Calculated properties

## Mg₃ZnS₄ [Pmn2₁]
r2SCAN results
r2SCAN-calculated ε_inf: 4.11

## GaAl₃N₄ [Pm]
r2SCAN results
r2SCAN-calculated ε_inf: 4.47

## Ag₂MgSiSe₃S [Pc]
r2SCAN results
r2SCAN-calculated ε_inf: 5.78

## Zr₂Se₃S₃ [Pm]
r2SCAN results
r2SCAN-calculated ε_inf: 8.56